DFT results

Crystal  Symmetry  Case  Method  Result
Mo  Im-3m  interstitial-substitutional B-F pair, with F replacing Mo and displaced from the ideal lattice site,, 108-site cell, pair separation 3.09 Å, 2 common host neighbours, B with 6 and F with 5 Mo neighbours  r2SCAN  V_rel(pair) − ΣV_rel(isolated defects) 0.3 Å^3; largest displacement among the host lattice atoms 0.44 Å; QTAIM atomic charge q(B) -1.01 e; minimum B-Mo distance 1.98 Å; QTAIM atomic charge q(F) -0.80 e; minimum F-Mo distance 2.19 Å
Cu  Fm-3m  interstitial O paired with Ir substituting for Cu, 108-site supercell, pair separation 4.07 Å, 1 common host neighbor, O coordinated by 6 Cu  r2SCAN  V_rel(pair) − ΣV_rel(isolated defects) -0.2 Å^3; largest displacement among the host lattice atoms 0.21 Å; QTAIM atomic charge q(Ir) -0.68 e; minimum Ir-Cu distance 2.51 Å; distance of the iridium atom from its nominal lattice position 0.05 Å; QTAIM atomic charge q(O) -1.14 e
RuAl  Pm-3m  C-C pair (interstitial C), CsCl type structure, 108-site supercell, 5.24 Å apart, sharing no host neighbours, each C beside 2 Al and 4 Ru  r2SCAN  V_rel(pair) − ΣV_rel(isolated defects) 0.2 Å^3; largest displacement among the host lattice atoms 0.44 Å; QTAIM atomic charge q(C) -1.53 e; minimum C-Al distance 1.92 Å
Rh  Fm-3m  H-N interstitial pair, 108-site cell, d(H–N) = 3.94 Å, 1 host neighbor in common, CN(H–Rh) = 6, CN(N–Rh) = 6  r2SCAN  V_rel(pair) − ΣV_rel(isolated defects) 0.1 Å^3; largest displacement among the host lattice atoms 0.12 Å; QTAIM atomic charge q(H) -0.09 e; minimum H-Rh distance 1.86 Å; QTAIM atomic charge q(N) -0.88 e; minimum N-Rh distance 1.98 Å